TlYTe2 [R-3m] by r2SCAN => electron effective mass 0.57 m₀
boron subphosphide [R-3m], ε_biax = +2.4% in the (0001) plane, all other strains zero by WC => electron effective mass 0.37 m₀
SrAgTeF [P4/nmm] by LDA => electron effective mass 0.21 m₀
perovskite potassium magnesium trifluoride [Pm-3m], at 9 GPa by PBEsol => electron effective mass 0.51 m₀
AlBNAs [R3m] by revPBE => electron effective mass 0.36 m₀
ZnO [F-43m], at 9 GPa by revPBE+D3(BJ) => electron effective mass 0.16 m₀; vs measured: ZnO (P63mc) at ambient pressure: electron mass 0.27 m_e (mean value)
potassium tetrabromoplatinate [P4/mmm] by r2SCAN => electron effective mass 0.72 m₀
3C-carborundum, -2.4% [110] uniaxial strain by GFN1-xTB (tight binding) => electron effective mass 0.43 m₀; vs measured: unstrained SiC (zincblende, F-43m): electron mass 0.31 m_e